Computed values

Within HSE06 hybrid DFT, Ni on Ga's site in zinc-blende GaP in F-43m is found to have a zero phonon line (hole capture at charge -2) of 1.72 eV, a relaxation energy (hole capture at charge -2) of 0.16 eV, a mean phonon energy (hole capture at charge -2) of 29 meV, a lower bound on the Huang Rhys factor (hole capture at charge -2) of 5.5, a classical barrier to nonradiative capture (hole capture at charge -2) of 3.82 eV and an emission peak if radiative (hole capture at charge -2) of 1.56 eV.
O<sub>i</sub> in lutetium tantalate in I4<sub>1</sub>/a, no. 88 was studied in r2SCAN with HSE06 band edges (remark: further charges may be stable), where its zero phonon line (electron capture at charge 0) equals 3.56 eV and its relaxation energy (electron capture at charge 0) equals 3.07 eV.